Computed values

Compound; Space group; Theory; Result
Ba6P2NF3; C2/m; r2SCAN+rVV10; B0 25 GPa
PaS₃; #11; r2SCAN+rVV10; net spin magnetisation including spin-orbit coupling 0.30 μB per formula unit
In₃Pt₁₂Sn; #123; DFT (r2SCAN); B0 220 GPa
CoGa₄La₂Sn₂; #139; DFT (r2SCAN); "unsigned quadrupole coupling constant (QCC) of Co 6.01 MHz; highest nuclear quadrupole resonance frequency of cobalt 1.29 MHz; Ga-site Vzz 1.40 ×10²¹ V/m²; EFG asymmetry parameter η at the Ga site 0.37; unsigned quadrupole coupling constant (QCC) of Ga 5.78 MHz; highest nuclear quadrupole resonance frequency of gallium 2.96 MHz"